Simulation summary

crystal & symmetry & case & experimental value & functional & remark & result \\
\hline
RuPd4Zn5 & P4/mmm & - & - & DFT (LDA) & doubtful & density of states within about 0.2 eV of the Fermi energy 0.491 states/eV per atom \\
manganese(III) sulfide & R-3c & at 4.5 GPa & - & mBEEF & - & density of states within about 0.2 eV of the Fermi energy 0.418 states/eV per atom; maximum local spin moment 2.550 μ_B \\
Pd3NiCu2 & P4/mmm & - & - & PBEsol+SOC & - & density of states within about 0.2 eV of the Fermi energy 0.869 states/eV per atom; maximum local spin moment 0.836 μ_B; magnitude of the largest atomic orbital magnetic moment 0.096 μ_B \\
Ni2Ag2In5Bi & P3m1 & - & - & DFT-HSE06 & - & density of states within about 0.2 eV of the Fermi energy 0.368 states/eV per atom \\
body-centered cubic molybdenum & - & -1.2% uniaxial strain along [001] & - & DFT-HSE06 & - & density of states within about 0.2 eV of the Fermi energy 0.427 states/eV per atom; mean Fermi speed 10.21 10⁵ m/s \\
Mn2TiS4 & Cm & +1.6% biaxial strain in the (001) plane & - & DFT-r2SCAN & - & density of states within about 0.2 eV of the Fermi energy 0.243 states/eV per atom; spin polarization P close to the Fermi level 74.65 %; maximum local spin moment 4.355 μ_B; E(ε) − E(0) 2.797 meV per atom; mean in-plane stress σ_∥ (positive = tensile) 1.673 GPa \\
Ni5Au2Sb & I4/mmm & on the lattice of Ni5Mn2Sb & - & LAK & - & density of states within about 0.2 eV of the Fermi energy 0.727 states/eV per atom \\
Sc2InTe & R3m & - & - & r2SCAN+rVV10 & - & density of states within about 0.2 eV of the Fermi energy 0.735 states/eV per atom; mean Fermi speed 2.766 10⁵ m/s \\
Tl2BaPtO4 & I-4m2 & on the lattice of K2BaPtO4 & - & OFR2 & doubtful: a missing or small moment may come from starting with too little spin, or none & density of states within about 0.2 eV of the Fermi energy 1.182 states/eV per atom \\
L10 NiFe & P4/mmm & +0.75% uniaxial strain along [110] & unstrained Fe0.5Ni0.5 (alloy, Fm-3m): ordered moment 2.6 μB (for Fe, neutron diffraction and magnetometry) & DFT-PBEsol & - & density of states within about 0.2 eV of the Fermi energy 0.645 states/eV per atom; mean Fermi speed 4.573 10⁵ m/s; spin polarization P close to the Fermi level -29.23 %; maximum local spin moment 2.548 μ_B; E(ε) − E(0) 0.243 meV per atom; uniaxial stress σ (positive in tension) 1.071 GPa \\
Ba2AgAu4Sb3 & P-4m2 & +2.25% uniaxial strain along [110], other dimensions held & - & DFT-r2SCAN & - & density of states within about 0.2 eV of the Fermi energy 0.274 states/eV per atom; E(ε) − E(0) 3.027 meV per atom; uniaxial stress σ (positive in tension) 1.756 GPa \\
WC-type molybdenum phosphide & - & +1% biaxial strain in the (11-20) plane & - & r2SCAN+D3(BJ) & - & density of states within about 0.2 eV of the Fermi energy 0.367 states/eV per atom; mean Fermi speed 6.472 10⁵ m/s; E(ε) − E(0) 4.414 meV per atom; mean in-plane stress σ_∥ (positive = tensile) 4.927 GPa \\
rock-salt indium monotelluride & - & +1.2% uniaxial strain along [111] & - & AM05 & - & density of states within about 0.2 eV of the Fermi energy 0.477 states/eV per atom; mean Fermi speed 9.719 10⁵ m/s; E(ε) − E(0) 0.649 meV per atom; uniaxial stress σ (positive in tension) 0.537 GPa \\
Sr2PtCd3Ga4 & P-4m2 & - & - & DFT-r2SCAN & - & density of states within about 0.2 eV of the Fermi energy 0.418 states/eV per atom \\
Ba2ScBiN6 & P4/mmm & +1.6% uniaxial strain along [110] & - & MGGAC & - & density of states within about 0.2 eV of the Fermi energy 1.051 states/eV per atom \\
CaAs & Fm-3m & - & - & DFT-r2SCAN & - & density of states within about 0.2 eV of the Fermi energy 1.548 states/eV per atom; mean Fermi speed 2.917 10⁵ m/s; energy difference ΔE with respect to the P-62m phase 369.7 meV per atom \\
MnNiAl2 & P4/mmm & - & - & PBEsol+SOC & - & density of states within about 0.2 eV of the Fermi energy 0.490 states/eV per atom; maximum local spin moment 2.298 μ_B; magnitude of the largest atomic orbital magnetic moment 0.022 μ_B \\
Pd2NiPtGe2 & P-4m2 & on the lattice of Pd2CoNiGe2 & - & DFT (LDA) & - & density of states within about 0.2 eV of the Fermi energy 0.171 states/eV per atom \\
Fe2Pt2PdNi2 & C2/m & +1% uniaxial strain along [001] & - & BEEF-vdW & - & density of states within about 0.2 eV of the Fermi energy 0.847 states/eV per atom; spin polarization P close to the Fermi level -60.89 %; maximum local spin moment 2.881 μ_B \\
Ba3Ge2Si2 & Immm & at 3 GPa & - & DFT-PBEsol & - & density of states within about 0.2 eV of the Fermi energy 0.564 states/eV per atom \\
MnP-type palladium monogermanide & - & at 7.5 GPa & - & DFT-PBEsol & - & density of states within about 0.2 eV of the Fermi energy 0.227 states/eV per atom \\
Al2V3Mo2 & R-3m & - & - & r2SCAN+SOC & - & density of states within about 0.2 eV of the Fermi energy 0.669 states/eV per atom \\
Co7Cu & Fm-3m & - & - & WC & - & density of states within about 0.2 eV of the Fermi energy 1.176 states/eV per atom; spin polarization P close to the Fermi level -75.02 %; maximum local spin moment 1.674 μ_B \\
hexagonal titanium diboride & - & - & - & DFT (LDA) & - & density of states within about 0.2 eV of the Fermi energy 0.127 states/eV per atom \\
TiRu3Al5 & Imm2 & at 7.5 GPa & - & DFT (LDA) & - & density of states within about 0.2 eV of the Fermi energy 0.424 states/eV per atom \\
Li3BiTe4 & I4/mmm & - & - & DFT-HSE06 & doubtful & density of states within about 0.2 eV of the Fermi energy 0.677 states/eV per atom \\
Ti4CrMoNi2 & P4/mmm & - & - & MS-B86bl & doubtful: the cells may be in different spin or electronic states, so their differences needn't come from the stated change & density of states within about 0.2 eV of the Fermi energy 0.902 states/eV per atom \\
Cs2CrClBr5 & I4mm & - & - & DFT-r2SCAN & - & density of states within about 0.2 eV of the Fermi energy 0.947 states/eV per atom; spin polarization P close to the Fermi level 57.02 %; maximum local spin moment 2.836 μ_B \\
PuAl2 & Fd-3m & - & - & DFT (LDA) & not the ground state; doubtful: the average over energy may be far from the value at the Fermi level itself, and can even change the other way & density of states within about 0.2 eV of the Fermi energy 1.962 states/eV per atom \\
Hf3Pd2Al3 & P-62m & -1% uniaxial strain along [1-100] & - & HSE12s & - & density of states within about 0.2 eV of the Fermi energy 0.459 states/eV per atom; E(ε) − E(0) 0.658 meV per atom; uniaxial stress σ (positive in tension) -1.100 GPa \\
MnB4 & Immm & +1.5% shear strain between [001] and [100] & - & DFT-PBEsol & - & density of states within about 0.2 eV of the Fermi energy 0.157 states/eV per atom; spin polarization P close to the Fermi level -11.73 %; maximum local spin moment 0.553 μ_B; E(ε) − E(0) 1.231 meV per atom; shearing stress (τ) 3.649 GPa \\
V4PbC2As & P-6m2 & on the lattice of V4GaC2As & - & DFT-PBEsol & - & density of states within about 0.2 eV of the Fermi energy 0.573 states/eV per atom; modulus of rigidity (Hill average) 129.5 GPa; isotropic Young's modulus in the Voigt–Reuss–Hill (VRH) scheme 335.0 GPa; single-crystal elastic constant C11 428.2 GPa; single-crystal elastic constant C12 178.2 GPa; single-crystal elastic constant C13 202.1 GPa \\